orthorhombic iron diantimonide(001) surface (space group Pnnm), film 8.3 angstroms in thickness by PET-OMat-S (machine-learned potential) -> surface energy γ 0.93 J m-2
D019 Mg₃Cd(0001) surface, film 7.6 angstroms in thickness by DFT-PBEsol (remark: doubtful: it includes the strain energy of another functional's geometry) -> surface energy γ 0.65 J m-2
cubic rubidium tetrahydridoborate(001) surface (space group F4̄3m), film 7.0 angstroms in thickness by DFT (r2SCAN) (remark: doubtful: it includes the strain energy of another functional's geometry) -> surface energy γ 0.12 J m-2
LaY (space group P-6m2), (11-20) surface, 7.1 Å film by vdW-DF-C09 (remark: doubtful: it includes the strain energy of another functional's geometry) -> surface energy γ 1.20 J m-2
hydrophilite (calcium dichloride), (010) slab, film 16.2 angstroms in thickness by r2SCAN+D3(BJ) (remark: doubtful: it includes the strain energy of another functional's geometry) -> surface energy γ 0.41 J m-2
orthorhombic HfWO₄(010) surface (space group Cmmm), film 10.4 angstroms in thickness by DFT-PBEsol -> surface energy γ 1.04 J m-2
t-tellurium(0001) surface, film 6.0 angstroms in thickness by DFT-PBE -> surface energy γ 0.19 J m-2
orthorhombic tantalum(V) oxide(010) surface (space group Pmmn), film 6.5 angstroms in thickness by DFT-PBEsol -> surface energy γ 0.78 J m-2
rhombohedral WTi₃C₄(112̄0) surface (space group R3̄m), film 7.6 angstroms in thickness by DFT-PBEsol -> surface energy γ 3.62 J m-2
trigonal Cu₂InScO₄(112̄0) surface (space group P3̄m1), film 8.1 angstroms in thickness by r2SCAN+D3(BJ) -> surface energy γ 1.33 J m-2
rocksalt zirconium(IV) carbide(001) surface, film 14.1 angstroms in thickness by PET-MAD-S 1.6 (machine-learned potential) -> surface energy γ 1.82 J m-2; vs observed: ZrC (Fm-3m): mean surface energy 0.9 J/m²
rhombohedral GaAlN₂(112̄0) surface (space group R3m), film 7.9 angstroms in thickness by WC (remark: doubtful: it includes the strain energy of another functional's geometry) -> surface energy γ 2.20 J m-2
KAlF4 (space group I-4m2), (100) surface, 11.0 Å film by r2SCAN+rVV10 -> surface energy γ 0.30 J m-2
NiWO4 (space group P2/c), (001) surface, 9.9 Å film by SevenNet-l3i5 (machine-learned potential) -> surface energy γ 1.12 J m-2
tetragonal TaMoN(100) surface (space group P4/nmm), film 6.2 angstroms in thickness by DFT-PBEsol (remark: doubtful: it includes the strain energy of another functional's geometry) -> surface energy γ 3.45 J m-2
tetragonal MnCo₂Pd(110) surface (space group P4mm), film 3.9 angstroms in thickness by DFT-PBE -> surface energy γ 1.89 J m-2
antifluorite K2Se (space group Fm-3m), (111) surface, 8.6 Å film by DFT-PBE (remark: doubtful: it includes the strain energy of another functional's geometry) -> surface energy γ 0.12 J m-2
zincblende gallium monophosphide(110) surface (space group F4̄3m), film 3.9 angstroms in thickness by DFT-PBE -> surface energy γ 0.57 J m-2; vs observed: surface energy 1.9 J/m² (zinc-blende, (110) face)
stishovite (silicon(IV) oxide), (001) slab, film 8.1 angstroms in thickness by non-SCC DFTB (tight binding) -> surface energy γ 2.24 J m-2; vs observed: SiO2 (amorphous): mean surface energy 0.259 J/m² (296 K, heat of solution)
Zr3TiN2 (space group Amm2), (010) surface, 15.4 Å film by DFT (LDA) (remark: doubtful: it includes the strain energy of another functional's geometry) -> surface energy γ 2.51 J m-2
trigonal Cd₃ZnSe₄(112̄0) surface (space group P3m1), film 6.3 angstroms in thickness by DFT-PBEsol -> surface energy γ 0.31 J m-2
rhombohedral Be₃ZnS₂Te₂(112̄0) surface (space group R3m), film 9.6 angstroms in thickness by vdW-DF-cx (remark: doubtful: it includes the strain energy of another functional's geometry) -> surface energy γ 0.60 J m-2
TaMo (space group Cmmm), (010) surface, 11.7 Å film by DFT (LDA) (remark: doubtful: it includes the strain energy of another functional's geometry) -> surface energy γ 2.93 J m-2
Mn2ZnAl (space group P4/mmm), (110) surface, 7.7 Å film by PET-OMat-S (machine-learned potential) -> surface energy γ 1.67 J m-2
trigonal NiZnInBi(112̄0) surface (space group P3m1), film 4.3 angstroms in thickness by MACE-MPA-0 (machine-learned potential) -> surface energy γ 0.56 J m-2
antifluorite Mg2Sn (space group Fm-3m), (110) surface, 11.9 Å film by SevenNet-0 (machine-learned potential) -> surface energy γ 0.59 J m-2
L10 PdAu(110) surface, film 10.0 angstroms in thickness by CHGNet 0.3.0 (machine-learned potential) -> surface energy γ 0.77 J m-2
Li3YBi2 (space group P-3m1), (10-10) surface, 8.1 Å film by DFT-PBEsol (remark: doubtful: it includes the strain energy of another functional's geometry) -> surface energy γ 0.86 J m-2
D03 triiron aluminide(110) surface, film 6.1 angstroms in thickness by SevenNet-l3i5 (machine-learned potential) -> surface energy γ 1.74 J m-2
trigonal Y₃Si₂I(112̄0) surface (space group P3̄m1), film 8.3 angstroms in thickness by DFT-PBE (remark: doubtful: it includes the strain energy of another functional's geometry) -> surface energy γ 1.14 J m-2
WZ aluminium arsenide(112̄0) surface, film 16.0 angstroms in thickness by PET-MAD-S 1.6 (machine-learned potential) -> surface energy γ 0.76 J m-2
monoclinic HfTiSi₂(010) surface (space group P2₁/m), film 3.7 angstroms in thickness by PET-OMat-S (machine-learned potential) -> surface energy γ 1.87 J m-2